First-principles data

Q: What does r2SCAN+rVV10 give for ScHg2Sn [I4/mmm, No. 139]?
A: The bulk modulus is 65 GPa.

Q: What does r2SCAN+U give for V3(PO4)2 [Cmce, No. 64]?
A: The bulk modulus is 151 GPa.

Task: estimate the DFT-r2SCAN result for TiMo4S8 [F-43m, No. 216].
Answer: bulk modulus 92 GPa

Task: estimate the DFT-r2SCAN result for Th2SbN [P4/nmm, No. 129].
Answer: bulk modulus 96 GPa

Task: estimate the DFT-r2SCAN result for Mg3Be4ON4 [R-3m, No. 166].
Answer: bulk modulus 192 GPa

Task: estimate the r2SCAN+rVV10 result for Cr2Ge3O10 [Cm, No. 8].
Answer: bulk modulus 257 GPa

Task: estimate the DFT-r2SCAN result for GaGe14Bi [F-43m, No. 216].
Answer: bulk modulus 64 GPa

Task: estimate the DFT-r2SCAN result for Zr2Co2Cd [P4/mbm, No. 127].
Answer: bulk modulus 119 GPa

Q: What does r2SCAN+rVV10 give for Mn2ZnSn [Cmcm]?
A: The bulk modulus is 78 GPa.

Task: estimate the DFT-r2SCAN result for B2 HfCo.
Answer: bulk modulus 151 GPa

Q: What does r2SCAN+rVV10 give for K2SrTe2 [P-3m1]?
A: The bulk modulus is 22 GPa.

Task: estimate the r2SCAN+U result for layered LiVO2 [R-3m, No. 166].
Answer: bulk modulus 129 GPa